Computed values

LDA on r2SCAN+rVV10 geometries gives an isolated slab with 2 metal-atom layers built from bulk P42/nmc Hf0.5Zr0.5O2 in the (001) orientation (3.6 x 3.6 x 5.2 Å reference cell for hkl, interleaved Hf and Zr planes, top and bottom surfaces each with 2 H2O adsorbed per 26 Å² cell) (remark: not checked against measurements; it may have no barrier to the lower form; only metastable) a relative energy ΔE taking the bulk m-phase (P21/c) and isolated H2O at 0 K as zero of -305.2 meV per cation.
LDA on r2SCAN+rVV10 geometries gives a Pbcn ZrO2 (010) slab in vacuum (6 cation layers) (indexed in a 5.0 × 5.6 × 5.2 Å basis, double-sided H2O adsorption, 2 per side per 26 Å² cell) (remark: not checked against measurements; the Pbcn crystal isn't quite a minimum; it may have no barrier to the lower form; only metastable) a relative energy ΔE taking the bulk m-phase (P21/c) and isolated H2O at 0 K as zero of 91.3 meV per cation.